DFT results

At the RPBE level, a threefold-coordinated Ga atom with one dangling bond and three N neighbours, near the interface between SiO$_{2}$ and the polar faces of GaN (0.7 Å into the GaN from interface 1, the Ga face, (0001), of GaN against SiO2, total charge 0, reaction: among the atoms of Ga-H + HF, a step that breaks Ga-H and F-H and forms Ga-F, Ga-H and H-H) (remark: one path at one site in one model; an end point may not be fully relaxed; the path dips below its end; not checked against measurements) shows an energy of the final state relative to the neutral passivated site alone and HF in the gas of -0.04 eV.